W(NH3)O3 [P1] by r2SCAN+rVV10 => crystallographic density D$_{x}$ 5.48 g/cm3, E$_{coh}$ per atom 4.99 eV atom⁻¹